DFT results

Within DFT-PBEsol, RbKHgTe [F-43m, cubic] is found to have an electron band mass of 0.35 m₀.

Within DFT-r2SCAN, Hf2NbVO8F2 [Cm, monoclinic] (P = 2 GPa) (remark: doubtful) is found to have an electron band mass of 2.10 m₀.

Within optPBE-vdW, KCO2H [Cmcm, orthorhombic] is found to have an electron band mass of 2.35 m₀.

Ti2Pt2InSb [I-42d] (-1.2% biaxial strain in the (001) plane) was studied in DFT-PBEsol (remark: doubtful), where its electron band mass equals 0.64 m₀.

Within DFT-PBEsol, KNaBeGeCl6 [R3, rhombohedral] (-2% (0001) biaxial strain) is found to have an electron band mass of 1.17 m₀.

Ge4SeTe3 [Pm, monoclinic] (-0.8% strain applied along the [100] axis) was studied in DFT-r2SCAN (remark: doubtful: the cells may differ in a second way, such as a distortion that only some of them made, so their differences needn't come from the stated change), where its electron band mass equals 0.15 m₀.

Within DFT-r2SCAN, Pb3In2O5Se [P4/mmm, tetragonal] (constrained to the Ba3In2O5Se lattice) is found to have an electron band mass of 0.21 m₀.

Within DFT-HSE06, SrGaSiH [P3m1, trigonal] (under biaxial strain of +2.4% in the (10-10) plane, other dimensions fixed) (remark: doubtful: two programs disagree under PBEsol) is found to have an electron band mass of 0.26 m₀.

Within DFT-PBEsol, MgTiO3 [P4mm] (remark: doubtful) is found to have an electron band mass of 0.94 m₀.

Within DFT-HSE06, Mg6GeO8 [Fm-3m, cubic] (+1.6% (001) biaxial strain) is found to have an electron band mass of 0.36 m₀.

ZnSn3O4 [I4mm, tetragonal] was studied in DFT (LDA), where its electron band mass equals 0.34 m₀.

Within DFT-PBEsol, Y3ScO6 [R-3, rhombohedral] (+1.5% (10-10) biaxial strain) is found to have an electron band mass of 0.54 m₀.

Within DFT (LDA), C18H16N4O2 [P-1, triclinic] (P = 6 GPa) is found to have an electron band mass of 3.87 m₀.

Rb3SbSeTe3 [R3m, rhombohedral] was studied in TASK, where its electron band mass equals 0.74 m₀.

tetragonal scheelite bismuth orthovanadate [I41/a, tetragonal] was studied in DFT-PBEsol, where its electron band mass equals 1.05 m₀.

Pb2SiTeSe3 [P21/m] (on the lattice of Ba2SiTeSe3) was studied in DFT-PBEsol, where its electron band mass equals 0.33 m₀.

Within LAK, wolframite indium orthoniobate (remark: doubtful) is found to have an electron band mass of 1.89 m₀.

Within mTASK, Ag3P11 [Cm] is found to have an electron band mass of 0.55 m₀.

Na2TaNbO6 [R3] was studied in DFT-HSE06, where its electron band mass equals 0.69 m₀.

Within LMBJ, HgZnSe2 [Pmc21, orthorhombic] is found to have an electron band mass of 0.12 m₀.

C6H2F4O2 [P21/c, monoclinic] (+3% (010) biaxial strain) was studied in MS1, where its electron band mass equals 0.62 m₀.

Within r2SCAN+rVV10, Pb3Cd2S5 [R3m, rhombohedral] is found to have an electron band mass of 0.27 m₀.

Within DFT (LDA), Cs2LiInCl6 [Fm-3m, cubic] is found to have an electron band mass of 0.47 m₀.

Within mBEEF, CuCPS [R3m, rhombohedral] is found to have an electron band mass of 0.84 m₀.